DFT results

Within PBEsol, Ca2SnTe3 [P-3m1] is found to have an elastic Debye temperature of 231.2 K. Ag3Cu5 [Cmmm] was studied in PET-MAD-S 1.6 (machine-learned potential), where its elastic Debye temperature equals 290.1 K. Pb2Sn2Te3Se [Cm] was studied in PET-OMAD-S (machine-learned potential), where its elastic Debye temperature equals 179.4 K. RbNa2P [Pmmn] was studied in PBEsol+D3(BJ), where its elastic Debye temperature equals 210.6 K.